{"compound": "BiSb3Te6", "space_group": "R-3m", "method": "r²SCAN+rVV10", "net magnetic moment [μB/atom]": 0.00}